DFT results

formula	system	functional	remark	result
O vacancy near the amorphous Al2O3/amorphous In3GaZn2O8 interface	a-Al2O3 side, 0.4 Å from interface 2, local coordination 2 Al + 2 Zn	HSE	one site in one model; a metastable level; this method missed its lab check	ε(+1/0) − E_VBM, a-In3GaZn2O8 2.22 eV; (+1/0) charge transition level below the CBM of amorphous In3GaZn2O8 0.04 eV; ε(+1/0) − E_VBM, a-Al2O3 2.72 eV; (+1/0) charge transition level below the CBM of amorphous Al2O3 2.72 eV
amorphous InGaZnO4 bearing 6.9 OH groups per square nanometer	C atom (in C2H6Al; bonded to 3 H and Al; one of 2 alike) of the adsorbed product of the step O-H* + AlMe3 → O-AlMe2* + CH4, at a coverage of 0.86/nm²	PBEsol ΔSCF on r²SCAN+rVV10 geometries	its lab check passed, but had no case like this; one small patch, and a learned potential made the glass; the surface is metastable, as it has a lower form; the product may have lower forms	C 1s XPS peak position on a binding-energy scale zeroed at the adsorbate-free surface's vacuum level and calibrated with one measured line 287.87 eV
gaseous 4-methylamino-3-penten-2-one (Hacnac)	C atom (bonded to H and 2 C), isolated molecule	RPBE ΔSCF on r²SCAN+rVV10 geometries	-	C 1s core ionization energy (vacuum-level reference, calibrated using one measured peak) 289.26 eV; C 1s binding energy shift relative to C bonded to 4 H in gas-phase CH4 -1.58 eV
binding of the C2H4NO2⁻ anion to [Mn(H2O)6]²⁺ yielding [Mn(C2H4NO2)(H2O)4]⁺ + 2 H2O in water	ligand, in any protonation state: glycinate	ωB97M-V/C-PCM//B3LYP-D4 with no outer waters	the same calculation in ωB97M-V/SMD missed its lab check	common logarithm of the equilibrium binding constant at 25 °C 15.2